{"formula": "GaIn2NAs2", "sg": "I-4m2", "xc": "PET-MAD-S 1.6+D3(BJ) (machine-learned potential)", "arithmetic mean of the Voigt and Reuss shear moduli [GPa]": 37.33, "Hill-averaged Young's modulus [GPa]": 96.90, "elastic tensor component C11 [GPa]": 143.4, "elastic tensor component C12 [GPa]": 35.71, "elastic tensor component C13 [GPa]": 62.91, "elastic tensor component C33 [GPa]": 110.1}
{"formula": "B2CrZr2", "sg": "No. 127", "case": "+2% biaxial strain in the (001) plane", "xc": "GGA-PBEsol", "remark": "not the ground state", "electronic DOS in a window of about ±0.2 eV centered on the Fermi energy [states/eV per atom]": 0.699, "degree of spin polarisation around EF [%]": -46.89, "highest spin magnetic moment among all atomic sites [Bohr magnetons]": 1.038}